near-interfacial (V_O + N) defect in the a-Al<sub>2</sub>O<sub>3</sub>/bixbyite In<sub>2</sub>O<sub>3</sub>(001) heterostructure, 0.0 Å away from interface 1, within the bixbyite In<sub>2</sub>O<sub>3</sub> by TASK (remark: one site in one model; shallow levels aren't counted; includes a wider rearrangement of the stack) => most stable charge state for E<sub>F</sub> at the bixbyite In<sub>2</sub>O<sub>3</sub> VBM 3 e, most stable charge state for E<sub>F</sub> at the bixbyite In<sub>2</sub>O<sub>3</sub> CBM -1 e